First-principles data

Q: What does PBEsol ΔSCF on r2SCAN+rVV10 geometries give for a C atom (in C7H12HfN; bonded to H, 2 C and Hf; one of 5 alike) of the adsorbed product of the step O-Hf(C5H5)(NMe2)2* + H2 → O-HfH(C5H5)(NMe2)* + HNMe2 (earlier: HfCp(NMe2)3 binds at O-H and loses NMe2 as HNMe2) on α-cristobalite SiO2(101) with 4.9 single silanols per nm² (coverage 0.61 per nm²) (remark: its lab check passed, but had no case like this; the product may have lower forms)?
A: The C 1s core ionization energy (relative to the vacuum level of the surface with no adsorbate, calibrated using one experimental peak) is 290.34 eV.